cubic Sc2O3 (Ia-3), F_O defect, charge -1, atom: F with 4 Sc at 2.14 to 2.60 Å and 4 O at 2.67 to 2.76 Å, part of the defect by HSE06 ΔSCF on r2SCAN geometries (remark: such values missed their lab check, which had only other elements) => F 1s binding energy minus that of fluorine substituting for oxygen in charge state +1 -0.90 eV
Mg-doped tetragonal (P42/nmc) Hf0.5Zr0.5O2 with Mg on 3.12% of cation sites and compensating vacancies on 1.56% of O sites, clamped to the polar phase's (111) plane at -1% biaxial strain, in its own lowest orientation, one quasi-random Zr16Hf15MgO63 cell by r2SCAN+rVV10 (remark: not checked against measurements; the tetragonal cell is distorted, and is tetragonal only on average) => pseudocubic short-axis length 5.076 Å, intermediate axis length of the pseudocubic unit cell 5.083 Å, largest pseudocubic lattice parameter 5.160 Å
CH3 adsorbed on Mo(110) precovered with 10.7 F per nm², 1.12 nm² cell by r2SCAN+rVV10//rev-vdW-DF2 (remark: the same calculation in rev-vdW-DF2 missed its lab check on clean surfaces; the layer has a lower arrangement that the search missed) => adsorption energy (negative values indicate binding) -2.32 eV, shift in adsorption energy vs. the clean surface (positive if weaker) 0.33 eV
gas-phase formation of Nb(C2H5)Br4 and Zn(C2H5)Br from NbBr5 and Zn(C2H5)2 via ligand exchange by PW6B95-D3(BJ)//ωB97X-D3(BJ) (remark: not checked against measurements) => enthalpy change from reactants to products at 298 K -66.6 kJ/mol
fluorine-passivated Si(100)-2×1 surface with one fluorine atom on each dimer atom, etch step (*Si)CF3 → *SiF + CF2(g) (CF2 leaving; once the site has reacted with 2 F2; C in place of the reacting Si atom), 1.18 nm² cell by HSE06-D3(BJ)//r2SCAN+rVV10 with a ωB97M-V cluster correction (remark: r2SCAN+rVV10 missed its lab check on barriers; a lower path may exist; other bonds change too; the saddle covers only part of the step) => activation energy 1.49 eV, overall energy barrier (largest increase from any state to a subsequent one, including desorption) 1.58 eV
Si adatom on the CrB-type ZrSi(001) surface with mixed Si/Zr termination, ideal cut by GGA-PBEsol (remark: not checked against measurements; this ideal face wouldn't be stable in equilibrium) => E_f,eff (300 °C, stoichiometric bulk reference) -0.67 eV
one Mo atom on a free-standing octahedral (1T) ZrS2 monolayer missing one S atom from the upper face and a nearest S atom from the lower face by r2SCAN+rVV10 (remark: this method missed its lab check; may not be converged; includes a lasting relaxation of the sheet; the empty opening is metastable) => ΔETS for atom permeation, referenced to the gas-phase atom -2.54 eV, energy change on moving one Mo atom from the bulk to the transition state for crossing the sheet 3.45 eV, saddle-point energy for permeation through the sheet, relative to an adatom on the pristine sheet 1.02 eV
amorphous Si3N4 with 4.3×10¹⁴ cm⁻² NH2 and 4.3×10¹⁴ cm⁻² NH, Mo(CO)6 adsorbed on a full inhibitor layer of hexafluoroacetylacetone (enol) (bound by Hhfac + NH2* → C5HO2F6* + NH3; 1.7 per nm²), 1.16 nm² cell by ωB97M-V//r2SCAN+rVV10 (remark: not checked against measurements; one patch of a glass that a learned potential made; the slab has a lower form) => molecular ΔE_ads (negative for binding) -0.50 eV
a 4-layer stack of MoS2 in AbA BcB CbC BaB stacking, sites lettered from the bottom, anions in capitals by HSE06 on r2SCAN+rVV10 geometries (remark: not checked against measurements) => VBM at Γ relative to the vacuum level above -5.832 eV, layer-projected weight of the valence band maximum (VBM) on layer 1 from the bottom 8 %, layer-projected weight of the valence band maximum (VBM) on layer 2 from the bottom 35 %, layer-projected weight of the valence band maximum (VBM) on layer 3 from the bottom 43 %, layer-projected weight of the valence band maximum (VBM) on layer 4 from the bottom 15 %, conduction band edge at K with respect to the vacuum level above the slab -4.312 eV
Al interstitial in a-Ru46W28N26, relaxed from the largest voids, mean over sites by r2SCAN meta-GGA (remark: this method missed its lab check; a learned potential made the glass; other atoms move most in some hops; the glass settled further at some sites; single hops understate the barrier to diffusion) => minimum migration energy for one hop 1.38 eV, dissolution energy at the saddle point of the lowest-barrier hop, relative to bulk Al 0.70 eV
amorphous SiOCN with 11% H (modelled as Si40O40N18C10H14), reaction Si-N + HF → Si-F + H-N of one molecule with one Si-N bond, at one 1.77 Å bond picked as typical, with the attacked Si bonded to 1 O, 2 N and 1 C, and the leaving N to 3 Si at angles of 107° and 122° to the bond, before the molecule comes by r2SCAN+rVV10 (remark: the glass is a bond-switching model) => partial charge of the attacked silicon from Bader analysis 3.03 e, leaving N Bader charge -2.31 e
cyclic surface species cyclo[CH(SiCl3)CHCHCHCH] on the mixed cobalt/silicon-terminated CoSi2(110) face by detailed balance with unit sticking on r2SCAN+rVV10//rev-vdW-DF2 (remark: the same calculation in rev-vdW-DF2 missed its lab check on binding energies) => desorption rate constant at 200 °C, log10(k/s⁻¹) 0.9, desorption rate constant at 300 °C, log10(k/s⁻¹) 4.2, desorption rate constant at 400 °C, log10(k/s⁻¹) 6.4